2×1-reconstructed silicon (100) surface with each dimer capped by one OH and one H, every OH at the same end along the row, reaction O-H* + SiH2Cl2 → O-SiH2Cl* + HCl (first ligand exchange), lateral cell size 1.18 nm²
functional: HSE06-D3(BJ)//r2SCAN+rVV10
remark: its k-points omit Γ, so the gap may be too wide
calculated E$_{gap}$ (thin slab, incl. surface states, before reaction): 1.99 eV
pre-reaction HOMO level of the slab relative to E$_{vac}$: -5.25 eV
vacuum-referenced LUMO level of the slab prior to the reaction: -3.26 eV
calculated band gap E$_{g}$ of the thin slab with surface states at the transition-state geometry: 2.00 eV
calculated thin-slab band gap with surface states for the product surface after any gaseous product has desorbed: 1.99 eV
E$_{HOMO}$ − E$_{vac}$ of the slab after the reaction step with any gaseous product removed: -5.30 eV

amorphous SiO2 with 4.1 Si-CH3 per nm², etch step (*O)3Si(CH3) + H2O(g) → (*O)2Si(CH3)(OH) + *OH (H2O breaking the Si-O back bond), at the Si that starts bonded to O at 1.62, O at 1.64, O at 1.67 and C at 1.85 Å, whose 1.62 Å bond breaks, 1.45 nm² cell
functional: HSE06-D3(BJ)//r2SCAN+rVV10
remark: one patch of a glass that a learned potential made; one site of one small amorphous model
calculated electronic gap of the starting thin slab model, counting surface states: 6.96 eV
E$_{HOMO}$ (slab, before reaction, vs. vacuum): -7.94 eV
E$_{LUMO}$ − E$_{vac}$ of the slab before reaction: -0.98 eV
calculated energy gap E$_{g}$ of the thin slab with its surface states at the transition state: 6.88 eV

NH$_{2}$/NH-terminated β-Si$_{3}$N$_{4}$(0001) (6.0 NH$_{2}$/nm², 6.0 NH/nm²), etch step (*N)2(*NH)SiH + H2O(g) → (*N)2(*NH)Si(OH) + H2(g) (H2O replacing H), 1.50 nm² slab model
functional: HSE06-D3(BJ)//r2SCAN+rVV10
calculated electronic gap of the starting thin slab model, counting surface states: 4.24 eV
E$_{HOMO}$ (slab, before reaction, vs. vacuum): -4.95 eV
E$_{LUMO}$ − E$_{vac}$ of the slab before reaction: -0.71 eV
calculated energy gap E$_{g}$ of the thin slab with its surface states at the transition state: 4.26 eV
calculated E$_{LUMO}$ − E$_{HOMO}$ of the reacted thin slab (surface states counted, any gas product removed): 4.36 eV
vacuum-referenced energy of the slab's highest occupied state after reaction and desorption of any volatile product: -5.10 eV